First-principles data

When a Zn atom (bonded to 4 O; 1.79 Å from the defect) at an O vacancy (charge +2; the missing O was bonded to 1 In, 1 Ga and 2 Zn; nearest metals Zn at 1.8 Å, Zn at 1.8 Å, Ga at 2.7 Å, In at 3.0 Å and Zn at 3.0 Å) in non-crystalline InGaZnO₄ formed by cooling at 3 kelvin per picosecond is calculated with r2SCAN (remark: not checked against measurements; a learned potential made the glass; includes a lasting rearrangement of the glass; without the cell's charged background, about 0.2 eV higher per unit of positive charge; with the core hole its sign may differ), the initial-state Zn 1s binding-energy shift (relative to its element's mean in the defect-free film) is 0.51 eV and the initial-state Zn 1s binding-energy shift (relative to the same atom without the defect) is 0.38 eV.